We ran HISS on SnPb3Se2S2 (C2/m, No. 12) and found that its formation energy referenced to the C2/m phases of Pb3SnS4 and Pb3SnSe4 is 8.053 meV/atom.